Computed values

crystal	space group	system	functional	remark	result	experiment
BaInAlTe₄	P4/nbm	-	G₀W₀@r2SCAN	-	calculated excess of the least direct gap over the band gap by G0W0, before the exciton 0.16 eV	-
LiMgAg₃(001) surface	P4/mmm	-	DFT (r2SCAN)	-	surface energy 0.82 J/m²	-
Ag₃SnTe₃(2-1-13) surface	R-3	-	r2SCAN+rVV10	-	work function 5.12 eV	-
BaZn₂Al₅	Immm	-	r2SCAN, from the Fermi surface	-	mean plasma frequency 4.52 eV	-
Cu₃Se₂(001) surface	P-42₁m	-	DFT (r2SCAN)	-	surface energy 0.41 J/m²	-
TiV2N	P4/nmm	-	DFT (r2SCAN)	-	density 5.79 g/cm³; energy above competing phases 5 meV/atom; cohesive energy 5.71 eV/atom; states at Fermi level 0.62 per eV per atom	-
Mo₂AlGe₃	P1	-	DFT (r2SCAN)	-	adsorption energy of H2O by r2SCAN -0.86 eV; adsorption energy of NH3 by r2SCAN -1.28 eV; adsorption energy of H2O less that of NH3 by r2SCAN 0.416 eV	-
BaPd₃Cu₂(20-21) surface	P6/mmm	-	r2SCAN+rVV10	-	work function 3.56 eV	-
Ta₄BTe₈(100) surface	Pbam	-	r2SCAN+rVV10	-	work function 5.13 eV	-
W₇TeO₂₄	P1	-	hybrid DFT (HSE06)	-	calculated band gap with spin-orbit coupling 3.20 eV	-
V₂Te₂O₉(111) surface	Fdd2	-	DFT (r2SCAN)	may be polar	surface energy 0.57 J/m²	-
Sr₁₆MnCr₇Sb₈O₄₈	I4/m	-	hybrid DFT (HSE06)	-	energy of formation -2.38 eV per atom	-
Ta₂Se₃	P2₁/m	-	r2SCAN+rVV10	-	volume 19.9 Å³ per atom	-
NbRuP	Pnma	(101) surface	DFT (r2SCAN)	-	surface energy 2.59 J/m²	-
calcite CaCO3	R-3c	-	DFT (r2SCAN)	-	density 2.71 g/cm³; energy above competing phases -223 meV/atom; cohesive energy 6.08 eV/atom	density 2.7 g/cm³ (298 K), cohesive energy 2849.3 kJ/mol, or 5.9062 eV per atom (298 K, enthalpy of atomisation at 298.15 K)
potassium triniobate	Cmcm	-	DFT (r2SCAN)	-	bulk modulus 68 GPa	-